With RPBE//rev-vdW-DF2, we obtain for the step Ru(chd)(CO)3* → Ru(cyclo[CH2CHCHCHCHCH])(CO)3* + H* on an Ru(0001) slab carrying 3.8 preadsorbed CO per nm² (1.59 nm² cell, chd: 1,3-cyclohexadiene) (remark: it binds differently on the clean surface) a ΔETS relative to the clean surface (gas-phase reference for both) of 0.81 eV.
With HSE06, we obtain for a Ge dangling bond (backed by three O) with added F near the interface of GeO2 on Ge(111) (5.9 Å into the amorphous GeO2 from interface 2) (remark: one site in one model; its depth differs with its charge; the site was built around H, so may be tight; a lower structure may be missing; not checked against measurements) an E_bind(F) referenced to F interstitial 5.9 Å deep in a-GeO2, EF = EV of Ge, positive for binding of 2.30 eV and an Eb,F (positive if bound) w.r.t. interstitial F 5.9 Å into amorphous GeO2 at mid-gap EF of Ge of 2.30 eV.
With r2SCAN, we obtain for La on Hf's site next to Ta on Hf's site in HfZrO4 (Pc) (an ordered alloy, in its lowest form at each charge) (remark: the supercell may bias an open shell's anisotropy; not checked against measurements) a P_min (q = -1, EF at VBM), lowest principal value of the elastic dipole tensor Pij (P > 0 for expansion) of 13.3 eV, a P2 (principal elastic dipole components ordered P1 ≤ P2 ≤ P3, positive = expansive), q = -1, EF = E_VBM of 18.3 eV and a most positive principal value of the elastic dipole tensor for charge state -1, Fermi level pinned at the VBM (positive for an expansive defect) of 23.4 eV.
Calculations on the first transition state in the aqueous cleavage of the Si-O bond of Si(CH3)2F-OSiH3 (a cluster model of a low-k organosilicate) by water (helped by H3PO4) (3 further explicit waters, etchant at 1 mol/L, associative path; at this point: Si-O forms) with ωB97M-V/SMD//B3LYP-D4 yield a Wiberg bond index of the Si–O bond to the leaving group of 0.67, a q_IAO(central Si) of 1.72 e, a partial charge on the leaving oxygen from intrinsic atomic orbital analysis of -0.98 e and a WBI of the forming Si–O bond of 0.21.